Computed values

Task: estimate the ωB97M-V/C-PCM//B3LYP-D4 result for the wet-etch reaction in which aqueous NH2O⁻ breaks the Si-Si bond of silicon modeled as a SiHF2-SiH3 cluster (3 further explicit waters, etchant at 1 mol/L, associative path) (remark: this method missed its lab check).
Answer: Gibbs energy of the first intermediate relative to the separated reactants (adduct, 25 °C) -66.6 kJ/mol, Gibbs energy of the second intermediate relative to the separated reactants (adduct, 25 °C) -24.6 kJ/mol, Gibbs energy of the third intermediate relative to the separated reactants (adduct, 25 °C) -42.6 kJ/mol, Gibbs energy of the fourth transition state relative to the separated reactants (Si-Si breaks, 25 °C) -32.4 kJ/mol, Gibbs energy of the fourth intermediate relative to the separated reactants (with the bond broken and a new group on the center, 25 °C) -70.7 kJ/mol and Gibbs energy of the fifth transition state relative to the separated reactants (H transfer, 25 °C) -66.5 kJ/mol

Q: What does r2SCAN-D4/SMD//B3LYP-D4 give for the wet-etch step in which OH⁻(aq) breaks the Si-Si bond of SiF3-Si(SiH3)(GeH3)2 (cluster model of SiGe) (3 further explicit waters, etchant at 1 mol/L, associative path) (remark: this method missed its lab check)?
A: The Gibbs energy of the first intermediate relative to the separated reactants (adduct, 25 °C) is -68.6 kJ/mol, the Gibbs energy of the second transition state relative to the separated reactants (Si-Si breaks, 25 °C) is -28.0 kJ/mol, the Gibbs energy of the second intermediate relative to the separated reactants (with the bond broken and a new group on the center, 25 °C) is -42.8 kJ/mol, the Gibbs energy of the third intermediate relative to the separated reactants (with the bond broken and a new group on the center, 25 °C) is -36.4 kJ/mol, the Gibbs energy of the fourth transition state relative to the separated reactants (H transfer, 25 °C) is -39.4 kJ/mol and the Gibbs energy of the product complex relative to the separated reactants (25 °C) is -153.2 kJ/mol.

Task: estimate the ωB97M-V/C-PCM//B3LYP-D4 result for the aqueous cleavage of the Si-N bond of Si(NH2)3-N(SiH3)2 (a cluster model of silicon nitride) by water (helped by H2SO4) (3 further explicit waters, etchant at 1 mol/L, its parts already together, associative path) (remark: this method missed its lab check).
Answer: Gibbs energy of the first intermediate relative to the separated reactants (adduct, 25 °C) -36.9 kJ/mol and Gibbs energy of the third intermediate relative to the separated reactants (adduct, 25 °C) -45.3 kJ/mol

Task: estimate the DLPNO-CCSD(T)/CBS//B3LYP-D4 plus ωB97M-V/SMD solvation result for F⁻-induced Si–Si bond scission in the silicon model cluster SiF3–SiH(SiH3)2 in water (3 further explicit waters, etchant at 1 mol/L, associative path) (remark: this method missed its lab check).
Answer: Gibbs energy of the first intermediate relative to the separated reactants (adduct, 25 °C) -24.0 kJ/mol, Gibbs energy of the second transition state relative to the separated reactants (Si-O forms, 25 °C) 0.7 kJ/mol, Gibbs energy of the second intermediate relative to the separated reactants (adduct, 25 °C) -0.5 kJ/mol, Gibbs energy of the third transition state relative to the separated reactants (Si-Si breaks, 25 °C) 37.1 kJ/mol, Gibbs energy of the third intermediate relative to the separated reactants (with the bond broken and a new group on the center, 25 °C) 15.1 kJ/mol and Gibbs energy of the product complex relative to the separated reactants (25 °C) -122.3 kJ/mol

Task: estimate the LC-ωPBE-D3(BJ)/SMD//B3LYP-D4 result for the aqueous cleavage of the Si-O bond of Si(OPO(OH)2)(OSiH3)2-OSiH3 (a cluster model of SiO2) by HF2⁻ (3 further explicit waters, etchant at 1 mol/L, associative path) (remark: this method missed its lab check).
Answer: Gibbs energy of the first intermediate relative to the separated reactants (adduct, 25 °C) 0.8 kJ/mol

Q: What does ωB97M-V/SMD//B3LYP-D4 give for the aqueous cleavage of the Si-C bond of SiF3-C6H5 (a cluster model of a low-k film, as made or after a plasma) by F⁻ (3 further explicit waters, etchant at 1 mol/L, associative path) (remark: this method missed its lab check)?
A: The Gibbs energy of the first intermediate relative to the separated reactants (adduct, 25 °C) is -20.2 kJ/mol, the Gibbs energy of the second transition state relative to the separated reactants (Si-O forms, 25 °C) is 0.9 kJ/mol, the Gibbs energy of the second intermediate relative to the separated reactants (adduct, 25 °C) is -4.6 kJ/mol, the Gibbs energy of the third transition state relative to the separated reactants (Si-C breaks and H transfer, 25 °C) is 97.3 kJ/mol and the Gibbs energy of the product complex relative to the separated reactants (25 °C) is -118.7 kJ/mol.

Task: estimate the ωB97M-V/C-PCM//B3LYP-D4 result for the aqueous cleavage of the Ga-O bond of Ga(OH)2(H2O)-OSn(OH)3 (a cluster model of an oxide of In, Ga, Zn or Sn, such as IGZO or ITO) by HF2⁻ (3 further explicit waters, etchant at 1 mol/L, a path on which the metal first binds the new group) (remark: this method missed its lab check; includes the metal's uptake of water; the metal may hold too few waters; forms with a further bridge, which can be much lower, were left out).
Answer: Gibbs energy of the first intermediate relative to the separated reactants (with the bond whole and a new group other than water on the metal, 25 °C) -104.7 kJ/mol, Gibbs energy of the second transition state relative to the separated reactants (Ga-F forms and H transfer, 25 °C) -101.2 kJ/mol, Gibbs energy of the second intermediate relative to the separated reactants (with the bond whole and a new group other than water on the metal, 25 °C) -134.2 kJ/mol and Gibbs energy of the third transition state relative to the separated reactants (Ga-O breaks, 25 °C) -95.1 kJ/mol

Q: What does ωB97M-V/SMD//B3LYP-D4 give for the aqueous cleavage of the Ga-As bond of Ga(OH)2(H2O)-AsH2 (a cluster model of GaAs) by H2SO4 (3 further explicit waters, etchant at 1 mol/L, its parts already together, a path on which the metal first binds the new group) (remark: this method missed its lab check; includes the metal's uptake of water; the metal may hold too few waters)?
A: The Gibbs energy of the first intermediate relative to the separated reactants (with the bond whole and no new group other than water on the metal, 25 °C) is -18.5 kJ/mol.